Computed values

- ScIrSi2 (Pnma): DFT-r2SCAN calculated density 7.28 g/cm^3, atomisation energy per atom 5.97 eV per atom, density of states at the Fermi level 0.635 per eV per atom
- hexagonal Al3TiC3 (P63/mmc, hexagonal): DFT-r2SCAN calculated density 3.58 g/cm^3, decomposition energy ΔEd (compound minus competing phases) 58 meV/atom, atomisation energy per atom 5.84 eV per atom, density of states at the Fermi level 0.20 per eV per atom
- orthorhombic AlPd2Tm6 (Immm, orthorhombic): DFT-r2SCAN calculated density 9.36 g/cm^3, decomposition energy ΔEd (compound minus competing phases) 13 meV/atom, density of states at the Fermi level 0.63 per eV per atom
- GaNb3O9 (Pmc21): DFT-r2SCAN calculated density 5.21 g/cm^3, decomposition energy ΔEd (compound minus competing phases) 90 meV/atom, atomisation energy per atom 6.32 eV per atom
- monoclinic Ga2Si2O7 (P21/c, monoclinic): r²SCAN+rVV10 calculated density 4.29 g/cm^3, decomposition energy ΔEd (compound minus competing phases) 28 meV/atom, atomisation energy per atom 5.85 eV per atom
- tetragonal WAg2Se4 (I-42m, tetragonal): r²SCAN+rVV10 calculated density 6.38 g/cm^3, decomposition energy ΔEd (compound minus competing phases) 94 meV/atom, atomisation energy per atom 3.88 eV per atom
- triclinic BiBaBS4 (P-1, triclinic): DFT-r2SCAN calculated density 4.52 g/cm^3, decomposition energy ΔEd (compound minus competing phases) -4 meV/atom, atomisation energy per atom 4.28 eV per atom
- orthorhombic Hf5B6 (Cmmm, orthorhombic): DFT-r2SCAN calculated density 11.97 g/cm^3, decomposition energy ΔEd (compound minus competing phases) 14 meV/atom, atomisation energy per atom 7.16 eV per atom, density of states at the Fermi level 0.31 per eV per atom
- rhombohedral IrLa6O12 (R-3, rhombohedral): DFT-r2SCAN calculated density 6.65 g/cm^3, decomposition energy ΔEd (compound minus competing phases) -12 meV/atom, atomisation energy per atom 6.53 eV per atom
- scheelite-type MoBaO4 (I41/a, tetragonal): DFT-r2SCAN calculated density 4.91 g/cm^3, decomposition energy ΔEd (compound minus competing phases) -116 meV/atom, atomisation energy per atom 5.93 eV per atom; vs observed: density 5.01 g/cm³ (tetragonal, 298 K)
- orthorhombic Pd2Se3 (Pmmn, orthorhombic): r²SCAN+rVV10 calculated density 6.31 g/cm^3, decomposition energy ΔEd (compound minus competing phases) 35 meV/atom, atomisation energy per atom 3.71 eV per atom
- hexagonal SnPb3Zr5 (P63/mcm, hexagonal): DFT-r2SCAN calculated density 9.57 g/cm^3, decomposition energy ΔEd (compound minus competing phases) -6 meV/atom, atomisation energy per atom 4.92 eV per atom, density of states at the Fermi level 0.49 per eV per atom
- rhombohedral MoV3O6 (R3, rhombohedral): DFT-r2SCAN calculated density 5.57 g/cm^3, decomposition energy ΔEd (compound minus competing phases) 35 meV/atom, atomisation energy per atom 6.10 eV per atom
- MgW3N4 (Pm-3m): DFT-r2SCAN calculated density 13.15 g/cm^3, decomposition energy ΔEd (compound minus competing phases) 581 meV/atom, atomisation energy per atom 5.79 eV per atom, density of states at the Fermi level 0.42 per eV per atom
- orthorhombic Tl2Cu2Zr3 (Cmmm, orthorhombic): DFT-r2SCAN calculated density 9.84 g/cm^3, decomposition energy ΔEd (compound minus competing phases) 38 meV/atom, atomisation energy per atom 4.31 eV per atom, density of states at the Fermi level 0.54 per eV per atom
- Sc4Zr3O12 (R3): DFT-r2SCAN calculated density 4.84 g/cm^3, decomposition energy ΔEd (compound minus competing phases) 13 meV/atom, atomisation energy per atom 7.33 eV per atom
- CaV2O6 (C2/m): DFT-r2SCAN calculated density 3.10 g/cm^3, decomposition energy ΔEd (compound minus competing phases) -15 meV/atom, atomisation energy per atom 5.97 eV per atom
- Zr2P3S (P4mm): r²SCAN+rVV10 calculated density 5.05 g/cm^3, decomposition energy ΔEd (compound minus competing phases) 32 meV/atom, atomisation energy per atom 5.56 eV per atom, density of states at the Fermi level 0.18 per eV per atom
- Bi2In2Se5 (P-3m1): r²SCAN+rVV10 calculated density 7.09 g/cm^3, decomposition energy ΔEd (compound minus competing phases) 59 meV/atom, atomisation energy per atom 3.14 eV per atom, density of states at the Fermi level 0.16 per eV per atom
- triclinic Ba4Ge2Te5Se3 (P1, triclinic): r²SCAN+rVV10 calculated density 5.32 g/cm^3, decomposition energy ΔEd (compound minus competing phases) 14 meV/atom, atomisation energy per atom 4.07 eV per atom
- ZnTeO4 (P2/c): DFT-r2SCAN calculated density 6.38 g/cm^3, decomposition energy ΔEd (compound minus competing phases) -19 meV/atom, atomisation energy per atom 3.77 eV per atom
- trigonal Mg3SeS2 (P-3m1, trigonal): DFT-r2SCAN calculated density 3.24 g/cm^3, decomposition energy ΔEd (compound minus competing phases) 16 meV/atom, atomisation energy per atom 3.85 eV per atom
- monoclinic Al2BeSiN4 (Pc, monoclinic): DFT-r2SCAN calculated density 3.27 g/cm^3, decomposition energy ΔEd (compound minus competing phases) 20 meV/atom, atomisation energy per atom 5.85 eV per atom
- orthorhombic Dy2SrO4 (Pnma, orthorhombic): r²SCAN0 calculated density 7.84 g/cm^3, decomposition energy ΔEd (compound minus competing phases) -9 meV/atom